Simulation summary

When the Mg(Hf)-Si(Hf) associate in polar orthorhombic hafnium oxide (Pca2_1) (charge -1, spin 1/2, about C1 symmetry, nucleus: Hf with 7 O at 2.05 to 2.32 Å, 3.45 Å from the atom with the most spin) is calculated with DD-PBE0 on HSE06 geometries (remark: this charge is never the stable one; the electron may be partly the host's own; the isotropic part lacks core polarization), the isotropic ¹⁷⁷Hf hyperfine coupling a is -5.69 MHz and the axial ¹⁷⁷Hf hyperfine coupling b (A∥ = a + 2b) is 0.16 MHz.